Computed values

Task: estimate the transition-state theory on r2SCAN+rVV10 (no better than guessing on published processes) result for the initial uptake of HfI4 after the inhibitor butanal (100 Pa; a full layer wherever it stays) on bare W(110) vs. amorphous Si3N4 (4.3 nm⁻² NH2, 4.3 nm⁻² NH) (at 10 Pa precursor) (remark: this method missed its lab check on sticking probabilities; first steps on ideal surfaces, not a film's selectivity; one patch of a glass that a learned potential made; the limits are for a further step that takes 1 s or no time; the slab has a lower form; this approach missed its lab check on selectivity; uptake on Si3N4 may be too high; uptake on W(110) is rough).
Answer: lower limit of log10 r_uptake(W(110)) − log10 r_uptake(Si3N4) at 150 °C -21.4, lower limit of log10 r_uptake(W(110)) − log10 r_uptake(Si3N4) at 250 °C -19.5, lower limit of log10 r_uptake(W(110)) − log10 r_uptake(Si3N4) at 350 °C -19.2, upper bound of log_10(r_W(110)/r_Si3N4), r = uptake rate, at 150 °C -6.1, upper bound of log_10(r_W(110)/r_Si3N4), r = uptake rate, at 250 °C -6.1 and upper bound of log_10(r_W(110)/r_Si3N4), r = uptake rate, at 350 °C -6.0